DFT results

[r2SCAN meta-GGA] tetragonal CoHf2N2(001) surface (space group I4/mmm, No. 139): work function = 3.1 eV
[r2SCAN meta-GGA] hexagonal LaNi2Rh3(11-21) surface (space group P6/mmm, No. 191), non-spin-polarized: work function = 4.1 eV